Computed values

We ran harmonic transition-state theory on RPBE//rev-vdW-DF2 on the MoSi<sub>2</sub>(110) surface step CHNH<sub>2</sub>(a) → CNH<sub>2</sub>(a) + H(a) (tetragonal phase, Mo/Si-terminated) and found that its log10 k<sub>fwd</sub> (s⁻¹) at 200 °C is 7.8, its log10 k<sub>fwd</sub> (s⁻¹) at 300 °C is 8.7, its log10 k<sub>fwd</sub> (s⁻¹) at 400 °C is 9.4 and its base-10 logarithm of the per-site reverse rate constant in s⁻¹ at 300 °C and unit coverages is 6.1.
When the reaction Al(CH2CHCH2)Cl* → AlCl* + CH2CHCH2* on Al-terminated NiAl(100) is calculated with harmonic transition-state theory on rev-vdW-DF2 (remark: this method missed its lab check on barriers; the saddle has no imaginary mode on a rigid slab; the barrier may be too low, as DFT didn't follow the whole path), the log10 k<sub>fwd</sub> (s⁻¹) at 200 °C is 10.2, the log10 k<sub>fwd</sub> (s⁻¹) at 300 °C is 10.6, the log10 k<sub>fwd</sub> (s⁻¹) at 400 °C is 10.8 and the base-10 logarithm of the per-site reverse rate constant in s⁻¹ at 300 °C and unit coverages is 3.8.
When H<sub>2</sub>* dissociation to 2 H* on CHC/Rh(111) at a coverage of 4.0 CHC/nm² (A = 1.01 nm²) is calculated with harmonic transition-state theory on r2SCAN+rVV10//rev-vdW-DF2 (remark: the same calculation in rev-vdW-DF2 missed its lab check on clean surfaces' barriers; the surface itself rearranges; an adsorbed state may be short-lived; the slab's lower magnetic state isn't used), the log10 k<sub>fwd</sub> (s⁻¹) at 200 °C is 13.0, the log10 k<sub>fwd</sub> (s⁻¹) at 300 °C is 13.1 and the log10 k<sub>fwd</sub> (s⁻¹) at 400 °C is 13.1.
We ran harmonic transition-state theory on RPBE//rev-vdW-DF2 on CH<sub>3</sub>CH<sub>2</sub>I* decomposition to CH<sub>2</sub>CH<sub>2</sub>I* and H* on the (0001) face of ruthenium carrying 2.5 acetylacetonate groups per square nanometer (1.59 nm² cell, acac: acetylacetonate) (remark: the barrier may be too high, as the path starts above the reactants' lowest state; the reactant is unbound in this method, so this means little) and found that its log10 k<sub>fwd</sub> (s⁻¹) at 200 °C is 3.9, its log10 k<sub>fwd</sub> (s⁻¹) at 300 °C is 5.3 and its log10 k<sub>fwd</sub> (s⁻¹) at 400 °C is 6.3.
When the reaction IrO(Cp)* → IrO* + (Cp)* on Ir(100) is calculated with harmonic transition-state theory on r2SCAN+rVV10//rev-vdW-DF2 (remark: the same calculation in rev-vdW-DF2 missed its lab check on barriers; an adsorbate's ring lies on the surface, and has nearly left its metal), the log10 k<sub>fwd</sub> (s⁻¹) at 200 °C is 11.0, the log10 k<sub>fwd</sub> (s⁻¹) at 300 °C is 11.4 and the log10 k<sub>fwd</sub> (s⁻¹) at 400 °C is 11.6.
When the reaction CHCHCHCC* → CHCHCH* + C2* on Al/Cu-terminated η2-CuAl(001) (axes b < c < a) is calculated with harmonic transition-state theory on rev-vdW-DF2 (remark: this method missed its lab check on barriers; the surface itself rearranges), the log10 k<sub>fwd</sub> (s⁻¹) at 200 °C is 3.3, the log10 k<sub>fwd</sub> (s⁻¹) at 300 °C is 5.1, the log10 k<sub>fwd</sub> (s⁻¹) at 400 °C is 6.4 and the base-10 logarithm of the per-site reverse rate constant in s⁻¹ at 300 °C and unit coverages is 6.8.
We ran harmonic transition-state theory on RPBE//rev-vdW-DF2 on the reaction MoH2(cyclo[CCHCHCHCH])(Cp)* → MoH2(Cp)* + cyclo[CCHCHCHCH]* on Mo(321) (remark: an adsorbate's ring lies on the surface, and has nearly left its metal) and found that its log10 k<sub>fwd</sub> (s⁻¹) at 200 °C is 10.0, its log10 k<sub>fwd</sub> (s⁻¹) at 300 °C is 10.5 and its log10 k<sub>fwd</sub> (s⁻¹) at 400 °C is 10.9.
We ran harmonic transition-state theory on RPBE//rev-vdW-DF2 on the reaction Ta((CH3)3CN)(N(CH3)2)3* → Ta(CH3C(CH2)(CH3)N)(N(CH3)2)3* + H* on N-terminated ε-TaN(10-11) and found that its log10 k<sub>fwd</sub> (s⁻¹) at 200 °C is 7.2, its log10 k<sub>fwd</sub> (s⁻¹) at 300 °C is 8.1, its log10 k<sub>fwd</sub> (s⁻¹) at 400 °C is 8.8, its base-10 logarithm of the per-site reverse rate constant in s⁻¹ at 300 °C and unit coverages is 2.5 and its log10 γ at 300 °C, γ = reaction probability per gas-surface collision is -6.4.
We ran harmonic transition-state theory on rev-vdW-DF2 on the reaction cyclo[C(CH3)CH2CH2CHCH]* → MeCpH* + H* on Si-terminated ZrSi2(021) (axes c < a < b) (MeCpH: 1-methylcyclopentadiene) (remark: this method missed its lab check on barriers) and found that its log10 k<sub>fwd</sub> (s⁻¹) at 200 °C is 2.5, its log10 k<sub>fwd</sub> (s⁻¹) at 300 °C is 4.3, its log10 k<sub>fwd</sub> (s⁻¹) at 400 °C is 5.6 and its base-10 logarithm of the per-site reverse rate constant in s⁻¹ at 300 °C and unit coverages is 2.9.
We ran harmonic transition-state theory on RPBE//rev-vdW-DF2 on the reaction Ti(N(CH3)2)2Cl* → Ti(N(CH3)2)Cl* + N(CH3)2* on Si/Ti-terminated Ti5Si3(0001) (remark: the program warned about an electronic state) and found that its log10 k<sub>fwd</sub> (s⁻¹) at 200 °C is 8.2, its log10 k<sub>fwd</sub> (s⁻¹) at 300 °C is 9.1, its log10 k<sub>fwd</sub> (s⁻¹) at 400 °C is 9.7 and its base-10 logarithm of the per-site reverse rate constant in s⁻¹ at 300 °C and unit coverages is 10.4.
When HfBr<sub>4</sub>* dissociation to HfBr<sub>3</sub>* + Br* on the HfN(100) surface exposing both Hf and N is calculated with harmonic transition-state theory on r2SCAN+rVV10//rev-vdW-DF2 (remark: the same calculation in rev-vdW-DF2 missed its lab check on barriers), the log10 k<sub>fwd</sub> (s⁻¹) at 200 °C is 3.2, the log10 k<sub>fwd</sub> (s⁻¹) at 300 °C is 4.9, the log10 k<sub>fwd</sub> (s⁻¹) at 400 °C is 6.1, the base-10 logarithm of the per-site reverse rate constant in s⁻¹ at 300 °C and unit coverages is 8.5 and the log10 γ at 300 °C, γ = reaction probability per gas-surface collision is 0.0.
When CH<sub>3</sub>NH* → CH<sub>2</sub>NH* + H* on θ-CuAl<sub>2</sub>(101) (Al/Cu-terminated) is calculated with harmonic transition-state theory on r2SCAN+rVV10//rev-vdW-DF2 (remark: the same calculation in rev-vdW-DF2 missed its lab check on barriers), the log10 k<sub>fwd</sub> (s⁻¹) at 200 °C is -1.9, the log10 k<sub>fwd</sub> (s⁻¹) at 300 °C is 0.6, the log10 k<sub>fwd</sub> (s⁻¹) at 400 °C is 2.5 and the base-10 logarithm of the per-site reverse rate constant in s⁻¹ at 300 °C and unit coverages is 4.8.